DFT results

Within MACE-MPA-0 (machine-learned potential), VNiCo4S8 [R3m] is found to have a minimum optical phonon frequency ω_min at the Γ point (imaginary modes negative) of 104.3 cm-1.
Within MACE-MPA-0 (machine-learned potential), BiCdIn [Pnma] (remark: without LO-TO splitting) is found to have a highest optical phonon frequency at Γ of 95 cm-1.
Within HSE06, ordered Cs2Rb0.5K0.5As [P-6m2] is found to have a calculated band gap of 0.5 eV.
Within r2SCANh, SnFeNbLi [F-43m] is found to have a calculated band gap of 1.3 eV.
Within HSE06, BaYbCu2Se2F2 [P4mm] (remark: doubtful: the pseudopotential, basis or grid may have caused an error) is found to have a lowest photon energy hν with α ≥ 10 μm⁻¹ of 3.562 eV.
Within r2SCAN, Si3O4 [Pbam] is found to have a mass per unit volume of 3.526 g/cm3, an avg. NN distance rNN of 1.766 Å, a cell parameter a of 6.855 Å, a unit-cell parameter b of 7.833 Å, a unit cell dimension c of 2.601 Å and a d_avg (Si site to first-shell neighbours) of 1.878 Å.
IrRhCoCu [P3m1] (spins parallel) was studied in BEEF-vdW, where its DOS within ~0.4 eV of EF equals 1.000 states/eV per atom, its spin polarization ratio near the Fermi energy equals -6.90 % and its highest spin moment of any atom equals 1.937 μB.
Ga3Co4Fe [P4/mmm] was studied in SOGGA11, where its DOS within ~0.2 eV of EF equals 0.586 states/eV per atom, its spin polarization ratio near the Fermi energy equals 12.91 % and its highest spin moment of any atom equals 2.811 μB.
AgEuTeF [P4/nmm] was studied in r2SCAN, where its highest spin moment of any atom equals 6.573 μB.
Within PBE0, SnPb3S4 [Pmma] (remark: doubtful: it includes the strain energy of another functional's geometry) is found to have an energy relative to the ordered Pmn21 structure of 4.064 meV atom⁻¹.
Within r2SCAN, CaAgSb [P-6m2] is found to have a DOS within ~0.2 eV of EF of 0.143 states/eV per atom.
Within MACE-MPA-0 (machine-learned potential), Al4AgPt2Ru [R-3m] is found to have a V/N of 15 Å³/atom.
VTi2HfO8 [C222] (+1.6% equibiaxial strain in (100), other strain components zero) was studied in r2SCAN, where its magnetic moment equals 0.1 Bohr magnetons per atom.
Pt3V2 [Immm] (biaxially strained by -3% in the (100) plane) was studied in r2SCAN, where its longest Pt–X distance (X = first-shell neighbor) equals 2.770 Å and its out-of-plane strain normal to (100) equals 2.213 %.
O (oxygen) [P42/mnm] (at 6 gigapascals) was studied in SOGGA, where its magnetic moment equals 1.0 Bohr magnetons per atom.
Within PBEsol, IrNiCo8 [P3m1] is found to have a cell parameter a of 2.519 Å, a unit cell dimension c of 19.87 Å, a mass per unit volume of 10.98 g/cm3 and an avg. NN distance rNN of 2.429 Å.